Computed values

F-43m TiPtSn(100) on I-42d AgAlSe2(101) | r2SCAN+rVV10 | work of separation 1.33 J/m² | shortest distance across 2.42 Å | interface dipole -0.72 eV